Calculated properties

HISS run on substitutional indium (In_Hf) near the interface in an amorphous HfO2-on-InGa3Zn2O8 stack, both layers amorphous, 1.8 Å into the amorphous HfO2 from interface 1, at a site bonded to 6 O (remark: one site in one model; involves a charge at which the stack's own anions bond to each other; the same calculation in HSE06 missed its lab check) finished: transition level above valence band of amorphous InGa3Zn2O8 (+1/-1) = 2.31 eV